Calculated properties

| formula | space group | method | ΔH_f [eV/atom] |
|---|---|---|---|
| Sc4SbTe3 | P63/mmc | r²SCAN | -1.31 |